DFT results

Formula	Symmetry	Theory	Remark	Result
SrRu4Sn6	I-42m	DFT-r2SCAN	metallic, and in good metals electrons carry most of the heat	bulk over shear modulus 2.02; longitudinal sound speed 4.82 km/s; transverse sound speed 2.63 km/s; mean sound speed 2.94 km/s; Debye temperature 314 K; minimum lattice thermal conductivity 0.72 W/(m K)
HfIn	No. 10	DFT-r2SCAN	-	mean Bader basin volume (Hf) 18.8 Å³; mean Bader basin volume (In) 24.1 Å³
Tl2PbMnCl6	No. 2	r2SCAN+U+rVV10	-	magnetic moment 0.0 μB/atom
La2Pd5	No. 66	DFT-r2SCAN	-	colour CIELAB (L*) 72; colour CIELAB (a*) 2; colour CIELAB (b*) -4; colour CIELAB (C*) 5